Calculations on the initial uptake of trimethylaluminium after the inhibitor bis(dimethylamino)dimethylsilane (100 Pa; a layer with a one-molecule gap in each cell wherever it stays) on bare Cu(111) as against amorphous SiO2 with 4.1 × 10¹⁴ OH/cm² (p_precursor = 10 Pa) with transition-state theory on optB88-vdW//r2SCAN+rVV10 (no better than guessing on published processes) (remark: r2SCAN+rVV10 missed its lab check on sticking probabilities; first steps on ideal surfaces, not a film's selectivity; one patch of a glass that a learned potential made; the limits are for a further step that takes 1 s or no time; the slab has a lower form; this approach missed its lab check on selectivity; uptake on Cu(111) may be too high; uptake on SiO2 may be too high) yield a lower limit of log10 of the uptake-rate ratio Cu(111)/SiO2 at 150 °C of -8.6, a lower limit of log10 of the uptake-rate ratio Cu(111)/SiO2 at 250 °C of -7.5, a lower limit of log10 of the uptake-rate ratio Cu(111)/SiO2 at 350 °C of -6.4, an upper limit of the log10 uptake-rate ratio Cu(111)/SiO2 at 150 °C of 0.1, an upper limit of the log10 uptake-rate ratio Cu(111)/SiO2 at 250 °C of 0.3 and an upper limit of the log10 uptake-rate ratio Cu(111)/SiO2 at 350 °C of 0.5.